rev-vdW-DF2 gives the reaction Al(Me-amd)Cl* → Al(Me-amd)* + Cl* on Al/Rh-terminated RhAl(110) (Me-amd: N,N'-dimethylacetamidinate) a Al-Cl distance in the transition state (breaking bond) of 2.77 Å, a magnitude of the transition state's imaginary frequency (rigid slab) of 61 cm-1, a net Bader charge on the adsorbate in the transition state of 0.38 e and a zero-point correction to the forward barrier of -0.04 eV. rev-vdW-DF2 predicts that AlClI$_2$(a) → AlI$_2$(a) + Cl(a) on Al$_3$Sc(111)-Al/Sc has a Al-Cl distance in the transition state (breaking bond) of 3.13 Å, a magnitude of the transition state's imaginary frequency (rigid slab) of 63 cm-1, a net Bader charge on the adsorbate in the transition state of -1.02 e and a zero-point correction to the forward barrier of -0.02 eV. rev-vdW-DF2 predicts that the reaction AlCl3* → AlCl2* + Cl* on Al-terminated θ-CuAl2(001) precovered with 15.7 Al per nm² (surface cell area 1.46 nm²) has a Al-Cl distance in the transition state (breaking bond) of 2.86 Å, a magnitude of the transition state's imaginary frequency (rigid slab) of 87 cm-1, a net Bader charge on the adsorbate in the transition state of -1.34 e and a zero-point correction to the forward barrier of -0.02 eV. rev-vdW-DF2 gives the reaction Al(C2H5)Cl* → Al(C2H5)* + Cl* on Al-terminated γ-TiAl(110) a Al-Cl distance in the transition state (breaking bond) of 3.42 Å, a magnitude of the transition state's imaginary frequency (rigid slab) of 40 cm-1, a net Bader charge on the adsorbate in the transition state of -0.88 e and a zero-point correction to the forward barrier of 0.00 eV. rev-vdW-DF2 predicts that the reaction Al(C2H5)3Cl* → Al(C2H5)3* + Cl* on Al/Co-terminated CoAl(110) has a Al-Cl distance in the transition state (breaking bond) of 2.78 Å, a magnitude of the transition state's imaginary frequency (rigid slab) of 90 cm-1, a net Bader charge on the adsorbate in the transition state of -0.64 e and a zero-point correction to the forward barrier of -0.02 eV.